DFT results

Q: What does ωB97M-V/SMD//B3LYP-D4 give for the first transition state (TS1) in the aqueous reaction of F⁻ with In(OH)F(H2O)-NHIn(OH)2(H2O) (InN model cluster, In-N scission) (3 further explicit waters, etchant at 1 mol/L, a path on which the metal first binds the new group; at this point: In-F forms)?
A: The In-N Wiberg bond order (bond to the leaving group) is 0.45, the partial charge on the central In from IAO population analysis is 1.58 e, the partial charge on the leaving nitrogen from intrinsic atomic orbital analysis is -1.01 e and the WBI of the forming In–F bond is 0.12.

Task: estimate the ωB97M-V/SMD//B3LYP-D4 result for the intermediate in the aqueous cleavage of the In-N bond of [In(OH)3-NH2]⁻ (a cluster model of InN in an alkali) by HCl (3 further explicit waters, etchant at 1 mol/L, its parts already together, a path on which the metal first binds the new group; at this point: with the bond whole and a new group other than water on the metal).
Answer: In-N Wiberg bond order (bond to the leaving group) 0.31, partial charge on the central In from IAO population analysis 1.44 e, partial charge on the leaving nitrogen from intrinsic atomic orbital analysis -0.81 e and WBI(In–Cl, new bond) 0.58

Task: estimate the ωB97M-V/SMD//B3LYP-D4 result for TS2 for cleavage of the In–N bond of the InN model cluster In(OH)2(H2O)-NHIn(OH)2(H2O) by H3PO4 in water (3 further explicit waters, etchant at 1 mol/L, a path on which the metal first binds the new group; at this point: In-O forms).
Answer: In-N Wiberg bond order (bond to the leaving group) 0.44, partial charge on the central In from IAO population analysis 1.57 e, partial charge on the leaving nitrogen from intrinsic atomic orbital analysis -1.00 e and WBI of the forming In–O bond 0.12

Task: estimate the ωB97M-V/SMD//B3LYP-D4 result for the first transition state of In-N bond breaking in the aqueous etching of InN by HCl (modeled with the In(OH)F(H2O)-NHIn(OH)2(H2O) cluster) (3 further explicit waters, etchant at 1 mol/L, its parts already together, a path on which the metal first binds the new group; at this point: In-Cl forms).
Answer: In-N Wiberg bond order (bond to the leaving group) 0.46, partial charge on the central In from IAO population analysis 1.57 e, partial charge on the leaving nitrogen from intrinsic atomic orbital analysis -1.01 e and WBI of the forming In–Cl bond 0.15

Q: What does ωB97M-V/SMD//B3LYP-D4 give for the first transition state in the aqueous cleavage of the In-N bond of InCl2(H2O)-NH2 (a cluster model of InN) by HBr (3 further explicit waters, etchant at 1 mol/L, its parts already together, a path on which the metal first binds the new group; at this point: In-Br forms) (remark: the vibrations don't confirm a saddle)?
A: The In-N Wiberg bond order (bond to the leaving group) is 0.38, the partial charge on the central In from IAO population analysis is 1.30 e, the partial charge on the leaving nitrogen from intrinsic atomic orbital analysis is -0.81 e and the WBI of the forming In–Br bond is 0.11.

Task: estimate the ωB97M-V/SMD//B3LYP-D4 result for the transition state in the aqueous cleavage of the In-N bond of In(OH)2(H2O)-NHIn(OH)2(H2O) (a cluster model of InN) by acid hydrolysis with H3O⁺ (3 further explicit waters, etchant at 1 mol/L, hydrolysis; at this point: In-N breaks and 2 H transfers).
Answer: In-N Wiberg bond order (bond to the leaving group) 0.12, partial charge on the central In from IAO population analysis 1.61 e and partial charge on the leaving nitrogen from intrinsic atomic orbital analysis -1.01 e

Q: What does ωB97M-V/SMD//B3LYP-D4 give for the intermediate species in In–N bond rupture via F⁻ attack on In(OH)F(H2O)-NHIn(OH)2(H2O) (a molecular model of InN) in aqueous medium (3 further explicit waters, etchant at 1 mol/L, a path on which the metal first binds the new group; at this point: with the bond whole and a new group other than water on the metal)?
A: The In-N Wiberg bond order (bond to the leaving group) is 0.42, the partial charge on the central In from IAO population analysis is 1.56 e and the partial charge on the leaving nitrogen from intrinsic atomic orbital analysis is -1.01 e.

Q: What does ωB97M-V/SMD//B3LYP-D4 give for the first transition state in the aqueous cleavage of the In-N bond of [In(OH)3-NH2]⁻ (a cluster model of InN in an alkali) by F⁻ (3 further explicit waters, etchant at 1 mol/L, a path on which the metal first binds the new group; at this point: In-F forms) (remark: continuum solvation is poor at so high a charge)?
A: The In-N Wiberg bond order (bond to the leaving group) is 0.31, the partial charge on the central In from IAO population analysis is 1.50 e, the partial charge on the leaving nitrogen from intrinsic atomic orbital analysis is -0.82 e and the WBI of the forming In–F bond is 0.10.